DFT results

## cubic Li2AgIn (F-43m)
r²SCAN results
ε2^inter(3 eV): 1.2
ε2^inter(5 eV): 4.4

## tetragonal Pd15PtIn4 (P4/mmm)
r²SCAN results
ε2^inter(0.5 eV): 87
ε2^inter(0.75 eV): 67
ε2^inter(1 eV): 51
ε2^inter(1.25 eV): 32
ε2^inter(1.5 eV): 25
ε2^inter(2 eV): 22

## Pd3Pt2Ga2 (C2/m)
r²SCAN results
ε2^inter(3 eV): 10
ε2^inter(5 eV): 6.4

## monoclinic Ba2Hg3Sn (Cm)
r²SCAN results
ε2^inter(3 eV): 11
ε2^inter(5 eV): 4.0

## SrPt2Zn5 (Immm)
r²SCAN results
ε2^inter(3 eV): 6.5
ε2^inter(5 eV): 4.5

## cubic TiRhZnIn (F-43m)
r²SCAN results
ε2^inter(3 eV): 18
ε2^inter(5 eV): 9.5

## monoclinic BaMg9Ga3 (C2/m)
r²SCAN results
ε2^inter(3 eV): 8.0
ε2^inter(5 eV): 2.0

## orthorhombic PdPtZn (Cmmm)
r²SCAN results
ε2^inter(0.5 eV): 41
ε2^inter(0.75 eV): 23
ε2^inter(1 eV): 21
ε2^inter(1.25 eV): 20
ε2^inter(1.5 eV): 18
ε2^inter(2 eV): 15

## tetragonal Ir2SnSi2 (I4/mmm)
r²SCAN results
ε2^inter(3 eV): 11
ε2^inter(5 eV): 11

## orthorhombic YPd2Au5 (Pbam)
r²SCAN results
ε2^inter(3 eV): 12
ε2^inter(5 eV): 6.5

## Ni5PdS8 (F-43m)
r²SCAN results
ε2^inter(0.5 eV): 46
ε2^inter(0.75 eV): 34
ε2^inter(1 eV): 36
ε2^inter(1.25 eV): 32
ε2^inter(1.5 eV): 28
ε2^inter(2 eV): 16

## rhombohedral Sr2Cu15Zn2 (R-3m)
r²SCAN results
ε2^inter(0.5 eV): 148
ε2^inter(0.75 eV): 77
ε2^inter(1 eV): 40
ε2^inter(1.25 eV): 23
ε2^inter(1.5 eV): 14
ε2^inter(2 eV): 8.8

## tetragonal Ni5ZnS (P4/mmm)
r²SCAN results
ε2^inter(3 eV): 10
ε2^inter(5 eV): 6.7

## YNiCu11 (C2/m)
r²SCAN results
ε2^inter(3 eV): 11
ε2^inter(5 eV): 4.7

## orthorhombic LaRuIn (Pnma)
r²SCAN results
ε2^inter(3 eV): 16
ε2^inter(5 eV): 6.6

## orthorhombic LiCa2Ge3 (Pnnm)
r²SCAN results
ε2^inter(3 eV): 13
ε2^inter(5 eV): 8.1

## orthorhombic YScIr (Pnma)
r²SCAN results
ε2^inter(3 eV): 14
ε2^inter(5 eV): 9.2

## Y2RuZn2 (Immm)
r²SCAN results
ε2^inter(3 eV): 16
ε2^inter(5 eV): 6.3

## monoclinic Y3Pt2Ge4 (C2/m)
r²SCAN results
ε2^inter(0.5 eV): 52
ε2^inter(0.75 eV): 40
ε2^inter(1 eV): 30
ε2^inter(1.25 eV): 22
ε2^inter(1.5 eV): 18
ε2^inter(2 eV): 16

## tetragonal FeCoRh2 (I-4m2)
r²SCAN results
ε2^inter(3 eV): 17
ε2^inter(5 eV): 6.2

## CaY2Zn6 (P6/mmm)
r²SCAN results
ε2^inter(0.5 eV): 101
ε2^inter(0.75 eV): 49
ε2^inter(1 eV): 26
ε2^inter(1.25 eV): 21
ε2^inter(1.5 eV): 18
ε2^inter(2 eV): 8.1

## cubic MgZrCuAu (F-43m)
r²SCAN results
ε2^inter(0.5 eV): 39
ε2^inter(0.75 eV): 48
ε2^inter(1 eV): 35
ε2^inter(1.25 eV): 29
ε2^inter(1.5 eV): 20
ε2^inter(2 eV): 12

## orthorhombic YSc2 (Cmcm)
r²SCAN results
ε2^inter(3 eV): 9.3
ε2^inter(5 eV): 4.3

## rhombohedral Y2Ni2Zn15 (R-3m)
r²SCAN results
ε2^inter(3 eV): 14
ε2^inter(5 eV): 7.9